PdCrO4 in I41md, (110) surface, 8.9 Å film; DFT-PBEsol; workfunction: 6.22 eV
Fe-Pd-Co compound Fe3Pd4Co in I4/mmm, tetragonal; PBEsol+DMFT; computed Eg: 0.00 eV
orthorhombic CuO2Sr, yttrium atom occupying a strontium lattice site (YSr), 1 out of 8; DFT-HSE06; density of states N(E) averaged over approximately EF ± 0.4 eV: 0.161 states/eV per atom
W-Pt-Al compound WPt2Al4 in C2/m, monoclinic; PET-OMat-S (machine-learned potential); volume: 15.9 A^3/atom
Mg2O4Si in P-3m1, trigonal, iron atom occupying a silicon lattice site (FeSi), 1 out of 6; DFT-HSE06; computed HOMO-LUMO gap: 1.411 eV; net μ_spin per cell: 4 Bohr magnetons; maximum local spin moment: 3.442 Bohr magnetons
antiferroelectric CNNa, (001)-oriented surface, 19.4 Å thick layer; HISS; computed minimum direct energy gap: 6.956 eV
V-Al compound VAl12 in Im-3, cubic, neutral aluminum vacancy defect (Va_Al), 52-atom host supercell; DFT-r2SCAN; density of states N(E) averaged over approximately EF ± 0.4 eV: 0.412 states/eV per atom; near-EF spin polarization: -17.56 %; maximum local spin moment: 1.743 Bohr magnetons
Ba-Mg-In-Ga compound Ba2Mg4InGa3 in P-4m2, tetragonal, germanium atom occupying an indium lattice site (GeIn), 1 out of 4; DFT-HSE06; density of states N(E) averaged over approximately EF ± 0.4 eV: 0.520 states/eV per atom
hafnium zirconium titanium nitride (Hf4ZrTiN6) in P-1, triclinic, chlorine atom occupying a nitrogen lattice site (ClN) (next to 6 Hf), 1 out of 12; DFT-PBEsol; density of states N(E) averaged over approximately EF ± 0.4 eV: 0.346 states/eV per atom
Pb2HgO2Cl2 in C2/m, (010) surface, 9.7 Å film; DFT-r2SCAN; IP: 5.96 eV
Ta-Nb-W compound Ta2NbW5 in P-4m2, tetragonal, titanium atom occupying a niobium lattice site (TiNb), 1 out of 4; BEEF-vdW; density of states N(E) averaged over approximately EF ± 0.4 eV: 0.627 states/eV per atom
iridium silicide (IrSi) in P2_1/c, monoclinic; r2SCAN+SOC; density of states N(E) averaged over approximately EF ± 0.2 eV: 0.091 states/eV per atom